Calculated properties

rhombohedral In₃Ga₅P₈ (R3m, rhombohedral) was studied in PET-OMAD-S (machine-learned potential), where its average κ_L at 300 K equals 28.46 W/mK, its in-plane (⊥ c) lattice thermal conductivity at 300 K equals 32.94 W/mK, its phonon thermal conductivity along the c-axis at 300 K equals 19.49 W/mK and its isotropic average of the lattice thermal conductivity tensor at 300 K in the absence of isotopic disorder equals 29.36 W/mK.
rhombohedral Sn₂Ge₂STe₃ (R3m, rhombohedral) was studied in r2SCAN, where its hole effective mass m_h* harmonically averaged over directions equals 0.326 m₀.
Within PET-OMat-S (machine-learned potential), Zr3MoRh2 (P4/mmm) is found to have a Hill shear modulus of 42.23 GPa, a modulus of elasticity (Hill average) of 116.0 GPa, an elastic constant C11 of 208.8 GPa, an elastic constant C12 of 150.0 GPa, an elastic constant C13 of 103.0 GPa and an elastic constant C33 of 250.5 GPa.
D019 Mn₃Ge (ε = -2.25% along [0001], all other strain components zero) was studied in LDA (VWN), where its theoretical VBM–CBM gap equals 0.0 eV. Experimentally, unstrained Mn3Ge (phase not stated) has a band gap of 0 eV (a metal, no gap).
Cd6SeTe5 (P-4m2) was studied in WC, where its theoretical smallest valence-to-conduction band gap at the same k-point equals 0.616 eV.
Within r2SCAN, triclinic Li₂Sr₂BrCl₅ (P1, triclinic) (remark: without LO-TO splitting) is found to have an ω_max(Γ) of 272 cm^-1.
Within r2SCAN, orthorhombic Ga₃AlSb₃N (Pmm2, orthorhombic) is found to have a mass density of 5.548 g/cm3, an average nearest-neighbor distance ⟨d_NN⟩ of 2.307 angstrom, a length of lattice vector a of 3.973 angstrom, a lattice constant b of 8.272 angstrom, a lattice constant c of 5.605 angstrom and an average distance from the Sb site to its 4 nearest neighbors of 2.634 angstrom.
hexagonal YTlSSe (P6̄m2, hexagonal) was studied in LC-ωPBE, where its volume per atom equals 27 Å^3/atom.
trigonal Cd₄HgZnS₆ (P3m1, trigonal) was studied in r2SCAN, where its min. optical phonon freq. at Γ (imag. as negative) equals 21.16 cm^-1.
Within HSE03, trigonal TiMnTe₄ (P3̄m1, trigonal) (shear strain of +1.5% between the [112̄0] and [0001] directions) is found to have a max. atomic spin moment m_s of 3.954 μB.
NaSbS2 (R3m) was studied in PET-OMAD-S (machine-learned potential), where its Hill shear modulus equals 19.04 GPa, its modulus of elasticity (Hill average) equals 49.75 GPa, its elastic constant C11 equals 84.41 GPa, its elastic constant C12 equals 28.69 GPa, its elastic constant C13 equals 20.79 GPa and its elastic constant C33 equals 77.50 GPa.
Within PBEsol, Ti3Cu2Zn (P4/mmm) is found to have a speed of sound (shear waves, polycrystal) of 2.509 km s⁻¹ and a Debye temperature derived from elastic moduli of 346.4 K.
Within r2SCAN, trigonal SrBi₂S₆ (P3̄1m, trigonal) (ε = +2% along [11̄00], all other strain components zero) (remark: without LO-TO splitting) is found to have an ω_max(Γ) of 293 cm^-1.
orthorhombic BeZnSe₂ (Pmc2₁, orthorhombic) was studied in HSE06, where its theoretical smallest valence-to-conduction band gap at the same k-point equals 3.444 eV.
Within PBEsol, orthorhombic Li₅AgCu₄ (Cmmm, orthorhombic) (-0.75% uniaxial deformation along [100]) is found to have a mean density of states in a window of roughly ±0.2 eV centred on E_F of 0.315 states/eV per atom.
Within OFR2, B7PSb6 (I-4m2) (remark: doubtful: the gap is so narrow that the bands may be crossed or inverted) is found to have a theoretical VBM–CBM gap of 0.1 eV.
SrBi2O4 (C2/m) (+1% uniaxial strain along [001]) was studied in r2SCAN+D3(BJ), where its distance from Bi to its farthest first-shell neighbor equals 2.276 angstrom and its avg. transverse strain ε_T equals -0.118 %.
Within PET-OMat-S (machine-learned potential), tetragonal Zr₂FeHg (P4/mmm, tetragonal) is found to have a min. optical phonon freq. at Γ (imag. as negative) of 79.02 cm^-1.
Within HSE06, Cr3Ge (Pm-3n) (-2% biaxial strain in the (001) plane) is found to have a volume per atom of 11 Å^3/atom.
Within WC, thortveitite-type Zn₂P₂O₇ (remark: doubtful: it includes the strain energy of another functional's geometry) is found to have a formation enthalpy of -2.0 eV atom⁻¹. As measured, Zn2P2O7 (C2/c) has a formation enthalpy of -600 kcal/mol (single crystal, 298.15 K).
Within PET-OMat-S+D3(BJ) (machine-learned potential), HfSnPtSe6 (R3) (-1.2% biaxial strain in the (0001) plane) is found to have a strain energy E_s of 2.483 meV atom⁻¹ and an average of the two in-plane principal stresses (tension taken as positive) of -1.419 GPa.
orthorhombic Mg₃Hf₂ZrIr₃Al₃ (Imm2, orthorhombic) was studied in PBE0, where its theoretical VBM–CBM gap equals 2.2 eV.
monoclinic MgAgInTe₃ (Cm, monoclinic) was studied in SCAN, where its average electron effective mass equals 0.11 m₀.
cubic PtAg₃ (Pm3̄m, cubic) was studied in WC, where its average Fermi velocity equals 8.446 10⁵ m/s.